1. Sn3Pb3Si2 (Pmm2), at 2 GPa: PBE calculated bandgap 0.0 eV